Simulation summary

## Rb<sub>2</sub>Hg<sub>2</sub>PdCl<sub>8</sub> in #12
r2SCAN+rVV10 results
electron mass (along b): 0.91 m_e
electron mass (at 3° from the normal to the bc plane): 14 m_e

## Au<sub>2</sub>SbTe in #166
r2SCAN results
field gradient Vzz (Sb): -3.16 ×10²¹ V/m²
field gradient's asymmetry (Sb): 0.00
quadrupole coupling size (Sb): 41.5 MHz
highest NQR line (Sb): 12.4 MHz
field gradient Vzz (Te): 12.6 ×10²¹ V/m²
field gradient's asymmetry (Te): 0.00